According to r²SCAN, an AgZn<sub>3</sub>(21-30) slab (No. 194) has a workfunction of 4.28 eV.
At the r²SCAN level, the (010) surface of Zr6WRe2 (Cmcm) shows a workfunction of 2.75 eV.
According to r²SCAN, a Cu<sub>3</sub>Ga(110) slab (No. 221) has a workfunction of 4.55 eV.
At the r²SCAN level, a Ru<sub>2</sub>InP(101) slab (No. 59) shows a workfunction of 4.60 eV.
At the r2SCAN+rVV10 level, a Li<sub>3</sub>W<sub>2</sub>O<sub>7</sub>(100) slab (No. 36) shows a workfunction of 3.22 eV.
According to PBEsol, the (103) surface of YCo2B2 (I4/mmm) (no spin) has a workfunction of 3.96 eV.
According to PBEsol, the (100) surface of PtHg (P4/mmm) has a workfunction of 4.53 eV.
At the r²SCAN level, a TaMo<sub>3</sub>(112) slab (No. 74) shows a workfunction of 4.35 eV.
At the r²SCAN level, a HfZr<sub>3</sub>N<sub>4</sub>(10-12) slab (No. 164) shows a workfunction of 3.56 eV.
According to r²SCAN, a ZrTaB<sub>4</sub>(01-18) slab (No. 166) has a workfunction of 4.08 eV.
According to r²SCAN, a Ti<sub>2</sub>Tc<sub>2</sub>C<sub>3</sub>(101) slab (No. 12) has a workfunction of 4.10 eV.
At the r²SCAN level, the (10-10) surface of ScS (P63/mmc) shows a workfunction of 3.60 eV.
According to PBEsol, a RhPdAl<sub>2</sub>(221) slab (No. 225) has a workfunction of 4.54 eV.
According to r²SCAN, the (0001) surface of Sc2Os3Si (P63/mmc) has a workfunction of 3.25 eV.
At the r2SCAN+D4 level, a hcp Zr(0001) slab shows a workfunction of 4.25 eV. Experiment gives Zr (P63/mmc) a work function of 4.05 eV (thermionic).
According to r²SCAN, a Fe<sub>3</sub>Rh(213) slab (No. 139) has a workfunction of 4.35 eV.